Simulation summary

Crystal, Space group, Case, Theory, Remark, Result, measured
YTaO4, #115, -, r²SCAN, -, density 8.111 g/cm³; mean distance to the nearest neighbour 2.096 Å; lattice constant a 3.563 Å; lattice constant c 5.384 Å; mean distance from the Y site to its 4 nearest neighbours 2.175 Å, YTaO4 (phase not stated): density 7.5 g/cm³ (Nb-activated phosphor)
Al3Cu, #139, -, PET-OMat-S (machine-learned potential), -, formation energy -0.03 eV/atom, -
CoNi3Si4, #146, -, BLYP, -, density of states within about 0.2 eV of the Fermi level 0.401 states/eV per atom, -
IrAg2NiAl4, #25, -, LDA, doubtful: it includes the strain energy of another functional's geometry, formation energy -0.42 eV/atom, -
In8Te3Se3S2, #6, -, LDA, -, volume 29.4 Å³/atom, -
ordered AlP0.875As0.125, #25, uniaxial [010] strain of +2%, MACE-MPA-0 (machine-learned potential), -, "energy relative to the unstrained cell 3.057 meV/atom; uniaxial stress, positive in tension 2.304 GPa", -
m-ZrO2, -, "uniaxial [010] strain of +2%, laterally clamped", PBEsol, -, "uniaxial stress, positive in tension 7.526 GPa", -
Ti3MoN2, Imm2, -1.5% uniaxial strain along [010], r²SCAN, -, volume 12.4 Å³/atom, -